{"compound": "Sn2CdMgO6", "space_group": "R3, rhombohedral", "system": "neutral oxygen self-interstitial (O_i), 40-atom cell", "method": "DFT (PBE)", "maximum host-atom displacement Δr_max [Å]": 0.785}
{"compound": "Li2Se", "space_group": "Immm, orthorhombic", "system": "neutral copper interstitial (Cu_i), under +0.5% of biaxial strain in the (110) plane, 24-atom cell", "method": "DFT (PBE)", "maximum host-atom displacement Δr_max [Å]": 0.028}
{"compound": "α-Al2O3", "system": "neutral oxygen self-interstitial (O_i), 40-atom cell", "method": "DFT (PBEsol)", "maximum host-atom displacement Δr_max [Å]": 0.732}
{"compound": "BaSe3", "space_group": "P-421m, tetragonal", "system": "neutral selenium self-interstitial (Se_i), 32-atom cell", "method": "r2SCAN meta-GGA", "maximum host-atom displacement Δr_max [Å]": 0.625}
{"compound": "alpha-VSO5", "space_group": "P4/n", "system": "neutral H interstitial, 28-atom cell", "method": "r2SCAN meta-GGA", "maximum host-atom displacement Δr_max [Å]": 0.251}
{"compound": "rock-salt ScAs", "space_group": "Fm-3m", "system": "neutral Li interstitial, 32-atom cell", "method": "r2SCAN meta-GGA", "maximum host-atom displacement Δr_max [Å]": 0.199}
{"compound": "GaInPAs", "space_group": "R3m, rhombohedral", "system": "neutral indium self-interstitial (In_i), 28-atom cell", "method": "DFT-LDA", "maximum host-atom displacement Δr_max [Å]": 2.434}
{"compound": "GeSi3", "space_group": "C2/m, monoclinic", "system": "neutral hydrogen interstitial (H_i), 32-atom cell", "method": "DFT-LDA", "maximum host-atom displacement Δr_max [Å]": 0.446}